Simulation summary

When a free-standing (011) film of 8 cation layers cut from monoclinic (P21/c) Hf0.5Zr0.5O2 (Hf and Zr in alternate planes, with 1 × (O added as a peroxide) on each face per 38 Å² cell) is calculated with r2SCAN+rVV10 (remark: not checked against measurements), the mean bond length of peroxide O bound to 3 cations (at the face with the higher vacuum level) is 2.31 Å and the mean Bader charge of peroxide O bound to 3 cations (at the face with the higher vacuum level) is -0.76 e.
We ran r2SCAN+rVV10 on the reaction La-O + NH3 → La-NH2 + H-O of one molecule with one La-O bond in glassy La$_{2}$O$_{3}$ (at one 2.46 Å bond picked as typical, with the attacked La bonded to 7 O, and the leaving O to 4 La at angles of 104°, 106° and 135° to the bond, with the molecule beside it, before it reacts) (remark: a learned potential made the glass; other bonds change too) and found that its Bader effective charge of the La being attacked is 2.11 e, its net Bader charge on the departing O is -1.39 e, its partial charge (Bader) on the molecule's N is -1.42 e and its transferred-H Bader charge is 0.46 e.
We ran r2SCAN on HSE06 geometries on an interstitial H atom neighboring Zr-site Y (H$_\text{i}$–Y$_\text{Zr}$) in zircon (ZrSiO$_{4}$) (charge -1, spin 1/2, about C1 symmetry, nucleus: H with 1 O at 0.98 Å and 1 Zr at 2.55 Å, part of the defect, 2.55 Å from the atom with the most spin) (remark: this charge is never the stable one) and found that its ¹H isotropic hyperfine coupling constant is 7.58 MHz, its T(¹H) (A∥ = A$_{iso}$ + 2T) is 4.04 MHz and its N↑ − N↓ in the atom's Voronoi cell is 0.017 electrons.
When an O atom (bonded to 2 In and 2 Zn; to 2 In and 1 Zn without the defect; 2.98 Å from the defect) at an O vacancy with one H 3.7 Å away (charge -1; as H on metal; the missing O was bonded to 1 In, 1 Ga and 2 Zn; the metals nearest to the vacant site are Ga at 1.2 Å, Ga at 1.7 Å, Ga at 2.8 Å, Zn at 3.0 Å and In at 3.3 Å) in melt-quenched amorphous InGaZnO$_{4}$ (quench rate 3 K/ps) is calculated with r²SCAN (remark: not checked against measurements; a learned potential made the glass; it may ionize in a larger cell; metals trap two of the electrons, and in HSE06 such forms are almost never as stable as charge +1; without the cell's charged background, about 0.2 eV higher per unit of positive charge; with the core hole its sign may differ), the O 1s binding energy shift without final-state effects, relative to the O average in the defect-free film is 0.20 eV and the defect-induced initial-state shift in the O 1s binding energy of the same atom is 0.68 eV.